DFT results

tetragonal MnLi2SiSe4 (I-42m, No. 121), (001)-plane biaxial strain: +2.25%, cell clamped out of plane
functional: MS2
hole mass (harmonic mean over directions): 1.642 m_e
largest spin moment on one atom: 4.324 μB